monoclinic HfO2(001) hydroxylated to 7.6 bridged OH groups/nm², surface Hf atom (bonded to 6 O, and to O of the adsorbate; 1.1 Å below the adsorbate-free surface's top heavy atom) beside intact adsorbed MoO2Cl2, coverage 0.95 per nm² by HSE06 ΔSCF on r2SCAN+rVV10 geometries (remark: its lab check passed, but had no case like this; less sure for a transition metal in a compound) -> Hf 4f7/2 chemical shift referenced to the substrate's own Hf 4f7/2 line 0.40 eV